DFT results

[RPBE] Cl diffusion along the Σ9 (221)[1-10] symmetric tilt grain boundary in bcc Mo (remark: the same calculation in r2SCAN missed its lab check): segregation energy referenced to the solute's lowest-energy site in bulk Mo (negative values favor segregation) = -2.11 eV